Computed values

Task: estimate the PBE0-D3(BJ)/SMD//B3LYP-D4 result for aqueous-phase scission of the silicon–oxygen bond in Si(OH)2F-OSiH3 (a molecular model for SiO2) by the OH⁻ ion (no further explicit waters, etchant at 1 mol/L, associative path) (remark: this method missed its lab check; with so few waters the separated reactants lie too high, so the etchant seems too reactive).
Answer: Gibbs energy barrier at 25 °C (largest rise from the reactants or any minimum reached first) 58.5 kJ/mol and log10 of the Eyring rate per bond in s⁻¹ (25 °C, 1 mol/L of etchant) 2.5

Q: What does r2SCAN ΔSCF give for N on O's site next to N on O's site in rutile GeO2 [P42/mnm] (charge +2, atom: N with 1 N at 1.24 Å and 1 Ge at 1.82 Å, part of the defect) (remark: such values missed their lab check)?
A: The initial-state part of the N 1s shift (relative to N on O's site at charge -1) is 5.24 eV.